First-principles data

Cu4LaSb3O4S2Se2 (space group I4mm)
functional: vdW-DF-cx
remark: doubtful: it includes the strain energy of another functional's geometry
formation energy referenced to the P4mm phases of Cu2Sb2O2SSe and Cu2La2O2SSe: -10.93 meV/atom